Crystal	Space group	Case	Method	Remark	Result
gas-phase silylation NiCp(NO) + SiH4 → Ni(SiH3)(NO) + CpH	-	-	ωB97X-D3(BJ)	spin-contaminated	activation entropy at 298 K and 1 bar (from separated reactants, singlet path) -107.2 J/(mol K); zero-point contribution to the activation enthalpy (from separated reactants, singlet path) -6.2 kJ/mol
Ge(111) surface with each topmost Ge atom bonded to one H atom	-	etch step (*Ge)SiH2F + HF(g) → *GeH + SiH2F2(g) (HF breaking the last Si-Ge back bond), 1.25 nm² cell	r2SCAN+rVV10	not checked against measurements	adsorption energy before reaction (negative if bound) -0.32 eV; reaction energy (from the separated reactants to the separated products) -1.17 eV; reaction energy (from the separated reactants to the adsorbed products, before desorption) -1.29 eV; desorption energy of the gaseous product 0.12 eV
transition state of the gas-phase protolysis Ni(CH2CHCH2)Cp + H2O2 → Ni(OOH)Cp + CH3CHCH2	-	triplet path	ωB97X-D3(BJ)	-	Ni-C distance (breaking bond) 2.12 Å; Ni-C Mayer bond order (breaking bond) 0.83; H-O distance (breaking bond) 1.20 Å; H-O Mayer bond order (breaking bond) 0.45; Ni-O distance (forming bond) 2.03 Å; Ni-O Mayer bond order (forming bond) 0.46
N at a regular Si–Si bond near the interface of SiO$_2$ on Si$_{0.75}$Ge$_{0.25}$(001) held at the Si lattice constant by strain	-	1.6 Å into the Si0.75Ge0.25 from interface 1	r2SCAN	one site in one model; shallow levels aren't counted; the defect moves or rebonds away from this site; its rebonding leaves an atom further out short of a bond	stable charge with the Fermi level at the VBM of Si0.75Ge0.25 1 e; stable charge with the Fermi level at the CBM of Si0.75Ge0.25 -1 e
monoclinic hafnia	-	complex formed by In at the Hf position and F at the O position, on the O site with 3 Hf neighbours at a mean 2.08 Å, net spin 1 μB at charge +1 and 0 μB at charge 0	HISS	such values missed their lab check	effective phonon energy (charge +1, along the +1/0 configuration coordinate) 28 meV; relaxation energy (charge 0, from the geometry of charge +1) 1.43 eV; Huang Rhys factor (charge 0, from the geometry of charge +1) 42; effective phonon energy (charge 0, along the +1/0 configuration coordinate) 30 meV; emission width at 0 K (electron capture at charge +1) 0.55 eV
Be substituted at the Nb position in non-crystalline NbN	-	mean over sites	r2SCAN	not checked against measurements; a learned potential made the glass; some hops differ from the host atom's; only 1 site gave a value; sites were chosen for an easy hop of the host's atom	binding energy to a neighbouring Nb vacancy (positive if they attract) -0.58 eV; activation energy of the vacancy hop relative to Nb's own (barrier difference less binding) -1.30 eV
aqueous cleavage of the Si-B bond of SiH2(OH)-BH3⁻ (a cluster model of boron-doped silicon) by HF2⁻ with NH4⁺	-	3 further explicit waters, etchant at 1 mol/L, its parts already together, direct path with no adduct	DLPNO-CCSD(T)/CBS//B3LYP-D4 plus ωB97M-V/SMD solvation	this method missed its lab check; no saddle was found, so a constrained structure stands in for it	Gibbs energy of the second transition state relative to the separated reactants (Si-F forms and Si-B breaks, 25 °C) 51.6 kJ/mol
β-gallium(III) oxide	C2/m, no. 12	W at the Ga position, charge 0, spin 3/2, on the Ga site with 6 O at a mean 2.00 Å, about Cs symmetry, nucleus: Ga with 6 O at 1.92 to 2.08 Å, 3.1 Å from the atom with the most spin, mean of 2 alike	DD-PBE0 on HSE06 geometries	-	quadrupole coupling eQVzz/h of ⁶⁹Ga -8.15 MHz; net spin on the atom (in its Voronoi cell) 0.012 electrons
(11$\bar{2}$0)-oriented 4H-SiC with its surface capped by H atoms	-	reaction AlCH3(g) + H* → AlH(CH3)* (insertion in a surface bond) at a surface Si atom, 1.07 nm² cell	transition-state theory on rev-vdW-DF2//r2SCAN+rVV10	not checked against measurements	log10 of the rate of crossing the barrier in s⁻¹ (from the gas at 1 Torr, per free site, 1100 °C) 0.4; log10 of the rate of crossing the barrier in s⁻¹ (from the gas at 1 Torr, per free site, 1350 °C) 0.9; log10 of the rate of crossing the barrier in s⁻¹ (from the gas at 1 Torr, per free site, 1600 °C) 1.2; log10 of the rate constant of crossing the barrier in s⁻¹ (from the adsorbed state, 1100 °C) 8.0
the gas-phase ligand exchange SnH3(CH3) + BH3 → SnH4 + BH2CH3	-	-	CCSD(T)//ωB97X-D3(BJ)	not checked against measurements	reaction enthalpy at 298 K -25.4 kJ/mol
B3 aluminum antimonide	-	Ta at the Al position, neutral, 2 unpaired electrons	r2SCAN + T-matrix and Boltzmann transport	this method missed its lab check; leaves out scattering by the defect's spin or reorientation	lattice thermal conductivity at 300 K (1e17 defects/cm³) 62.6 W/(m K); lattice thermal conductivity at 300 K (1e18 defects/cm³) 60.6 W/(m K); lattice thermal conductivity at 300 K (1e19 defects/cm³) 48.7 W/(m K); lattice thermal conductivity at 300 K (1e20 defects/cm³) 23.5 W/(m K); lattice thermal conductivity at 300 K (1e21 defects/cm³) 7.66 W/(m K)
the reaction cyclo[CH(O)CHCHCHCH]* → (Cp)* + O* on Pt(111)	-	-	harmonic transition-state theory on optB88-vdW//rev-vdW-DF2	the same calculation in rev-vdW-DF2 missed its lab check on barriers	log10 of the forward rate constant in s⁻¹ (200 °C) 2.3; log10 of the forward rate constant in s⁻¹ (300 °C) 4.2; log10 of the forward rate constant in s⁻¹ (400 °C) 5.6; log10 of the backward rate constant in s⁻¹ (300 °C, per site at unit coverages) 2.3
gas-phase addition reaction between W((CH$_3$)$_3$CN)2(N(CH$_3$)$_2$)2 and NH$_3$ that gives W((CH$_3$)$_3$CNH)((CH$_3$)$_3$CN)(N(CH$_3$)$_2$)2(NH$_2$)	-	-	transition-state theory with Eckart tunneling on r2SCAN-D4//ωB97X-D3(BJ)	not checked against measurements; may be far slower at low pressure	log10 of the rate constant in cm³ molecule⁻¹ s⁻¹ (100 °C, high-pressure limit) -25.4; log10 of the rate constant in cm³ molecule⁻¹ s⁻¹ (200 °C, high-pressure limit) -23.2; log10 of the rate constant in cm³ molecule⁻¹ s⁻¹ (300 °C, high-pressure limit) -21.7; log10 of the rate constant in cm³ molecule⁻¹ s⁻¹ (400 °C, high-pressure limit) -20.6
the aqueous cleavage of the Si-C bond of Si(OH)3-CF3 (a cluster model of a low-k film, as made or after a plasma) by water	-	3 further explicit waters, in pure water, an alternative to the lowest path found, associative path	PBE0-D3(BJ)/SMD//B3LYP-D4	this method missed its lab check	Gibbs energy barrier at 25 °C (largest rise from the reactants or any minimum reached first) 99.3 kJ/mol
amorphous In-Zn oxide (In:Zn = 5:1)	-	O atom (bonded to 4 In; 3.14 Å from the defect) at an O vacancy (charge 0; the missing O was bonded to 1 In and 2 Zn; nearest metals Zn at 1.6 Å, Zn at 1.6 Å, In at 1.8 Å, In at 3.1 Å and In at 3.6 Å)	LAK on r2SCAN geometries	such values missed their lab check; a learned potential made the glass; the sign means little, as η is near 1	quadrupole coupling C_Q of ¹⁷O 1.57 MHz
YAl3N4	Cm	Re on Y's site, an ordered alloy	HSE06	-	distance from the Re atom to its nearest neighbour, N (charge +4) 1.79 Å; displacement of the Re atom from the lattice site (charge +4) 0.04 Å; distance from the Re atom to its nearest neighbour, N (charge +3) 1.83 Å; displacement of the Re atom from the lattice site (charge +3) 0.03 Å; distance from the Re atom to its nearest neighbour, N (charge +2) 1.90 Å; displacement of the Re atom from the lattice site (charge +2) 0.12 Å